Simulation summary

We ran OFR2 on Cu substituting for Ni (next to 9 Ni and 3 Pd) in Co4Pd3Ni3 (P3m1) (16.7% Cu) and found that its density of electronic states g(E) within roughly 0.4 eV on either side of the Fermi level is 1.070 states/eV per atom, its spin polarisation near the Fermi level is -65.50 %, its total magnetization of the cell is 19.58 μB and its maximum local spin moment is 1.940 μB.

We ran HISS on trirutile Ta2VO6 (remark: not the ground state) and found that its calculated largest gap near E_F is 2.393 eV, its calculated E_LUMO − E_HOMO is 2.393 eV and its maximum local spin moment is 2.404 μB.

We ran HISS on Mo substituting for V in a sheet of VSe5 (1 in 6) and found that its total magnetization of the cell is 5.49 μB and its maximum local spin moment is 1.607 μB.

When an As_Si center (site 3 of 5) in Si5C (P2/m) (1 out of 20) is calculated with HSE06 hybrid DFT, the density of electronic states g(E) within roughly 0.4 eV on either side of the Fermi level is 0.079 states/eV per atom.

We ran r2SCAN meta-GGA on a neutral V_Ti center in Ti4GeSi (P4/mcc) (supercell size: 24 atoms) and found that its density of electronic states g(E) within roughly 0.4 eV on either side of the Fermi level is 0.805 states/eV per atom.

When ZnIn6GeN8 (Pm) is calculated with HSE06 hybrid DFT, the calculated largest gap near E_F is 0.844 eV and the calculated E_LUMO − E_HOMO is 0.844 eV.

We ran HSE06 hybrid DFT on Sc4RhPdGa2 (R-3m) and found that its density of electronic states g(E) within roughly 0.4 eV on either side of the Fermi level is 0.453 states/eV per atom.

When a Li_Pt center in Cs3PtH5 (P4/mbm) (1 out of 4) is calculated with HSE06 hybrid DFT (remark: doubtful: it includes the strain energy of another functional's geometry), the substitutional energy is 3.91 eV.

When Pd8GaTe2 (P-1) is calculated with r2SCAN+SOC (remark: doubtful: it includes the strain energy of another functional's geometry), the enthalpy of formation is -0.35 eV per atom.

When a Zr_Nb center in Nb2V3Rh (P63/mmc) (1 out of 12) is calculated with DFT (PBEsol), the density of electronic states g(E) within roughly 0.4 eV on either side of the Fermi level is 1.057 states/eV per atom.

When the (101) surface of Sr5Mg4Zn (P4/mmm) (4.0 Å film) is calculated with BEEF-vdW, the density of electronic states g(E) within roughly 0.2 eV on either side of the Fermi level is 1.295 states/eV per atom.

We ran DFT-LDA on Ti3MoAl2 (P-3m1) and found that its density of electronic states g(E) within roughly 0.2 eV on either side of the Fermi level is 0.478 states/eV per atom.

We ran r2SCAN meta-GGA on the (110) face of V3Ru (Fm-3m) (thickness t = 4.2 Å) and found that its specific surface energy is 2.89 J m⁻².

When Ga7P2As2Sb3 (Cm) is calculated with HSE06 hybrid DFT, the calculated E_LUMO − E_HOMO is 0.165 eV.

When a sheet of HfVS2Te2 (P2/m) (2 layers) is calculated with rev-vdW-DF2, the total magnetic moment per atom is 0.20 Bohr magnetons per atom.

When a Bi_Cu center in 2H-CuAlO2 (1 out of 8) is calculated with DFT-LDA (remark: doubtful: it includes the strain energy of another functional's geometry), the substitutional energy is 1.10 eV.